Calculated properties

## α-cristobalite SiO2(101) with 4.9 single silanols per nm², band of the torsion of CH3 bonded to N (mixed with the skeletal bend at Hf bonded to three N and two O; rock of CH3 bonded to N; 2 modes per cell) at the reacting site after the step B-O-H* + Hf(NMe2)4 → B-O-Hf(NMe2)3* + HNMe2 (earlier: BCl3 binds at O-H and loses Cl as HCl, then H2O replaces the grafted group's Cl with OH, releasing HCl (twice)), 1.6 nm² cell
r2SCAN+rVV10 results
remark: not checked against measurements; the product may have lower forms; less sure, as it couples to atoms that were held
per-cell infrared absorption intensity for light polarized normal to the surface: 8.4 km/mol